{"compound": "Ag2Au6Ga2Sb", "space_group": "Cm", "method": "DFT-PBEsol", "Au–neighbour distance averaged over the 8 closest atoms [Å]": 2.850, "Ag–neighbour distance averaged over the 8 closest atoms [Å]": 2.854}
{"compound": "Ag7 Au1 Ga2 Sb1", "space_group": "Cm, monoclinic", "method": "DFT-PBEsol", "Au–neighbour distance averaged over the 8 closest atoms [Å]": 2.854, "Ag–neighbour distance averaged over the 8 closest atoms [Å]": 2.866}